Simulation summary

We ran HSE06 hybrid DFT on CuNi₂PdSc₄ (R-3m) (ε_biax = +0.5% in the (10-10) plane) and found that its theoretical band gap Eg is 0.00 eV.
When dicalcium cuprate (Ca₂CuO₃) (Immm) (ε_biax = +2% in the (100) plane) is calculated with optB88-vdW, the density of states within about 0.2 eV of the Fermi energy is 0.125 states/eV per atom.
We ran HSE06 hybrid DFT on InPd₃Mg₂ (R-3m) and found that its elastic stiffness constant C33 is 201.8 GPa, its elastic stiffness constant C44 is 34.53 GPa, its ν (Hill average) is 0.324, its longitudinal sound speed in the polycrystalline material is 4.587 km s⁻¹, its polycrystalline transverse sound velocity is 2.339 km s⁻¹ and its θD from elastic constants is 296.1 K.
We ran r2SCAN meta-GGA on VCu₃S₃Se (R3m) and found that its lowest optical-branch frequency at the BZ center (negative for an imaginary mode) is 87.43 1/cm, its average κL at 300 K is 8.750 W/m-K, its κL perpendicular to c at 300 K is 8.424 W/m-K, its lattice contribution to the c-axis thermal conductivity at 300 K is 9.403 W/m-K and its average lattice thermal conductivity of the isotopically pure crystal at 300 K is 8.954 W/m-K.
We ran GGA-PBEsol on Zn₂Cu₂Ca (I4/mmm) and found that its volume per atom is 16.9 Å³ per atom.
We ran DFT-LDA on Bi₂OSe₂ (Cmc2₁) and found that its volume per atom is 23.2 Å³ per atom.
We ran GGA-PBEsol on In₂Cu₃PdZr₂ (P-4m2) (remark: without LO-TO splitting) and found that its maximum zone-center phonon frequency (no LO-TO splitting) is 212 1/cm.
We ran HSE06 hybrid DFT on Hg₂Cd₂Mg₂TeS₅ (C2) (under uniaxial strain of -3% in the [010] direction) and found that its volume per atom is 26.0 Å³ per atom.